Task: estimate the sX-LDA result for Ba2CaAl2As4 in C2/m.
Answer: calculated band gap 0.56 eV

Q: What does LDA give for SrRu2GeAs in I4mm?
A: The volume is 18.3 Å³/atom.

Task: estimate the r2SCAN result for Tl2PBi in I-42d, #122.
Answer: density 7.979 g/cm³, mean distance to the nearest neighbour 2.728 Å, lattice constant a 6.506 Å, lattice constant c 12.76 Å and mean distance from Tl to its 4 nearest neighbours 2.808 Å

Task: estimate the PET-OMat-S (machine-learned potential) result for Cd5S2Se3 in R3m, #160 ((0001) plane strained biaxially by +1%).
Answer: energy relative to the unstrained cell 1.527 meV/atom and mean in-plane stress, positive in tension 0.839 GPa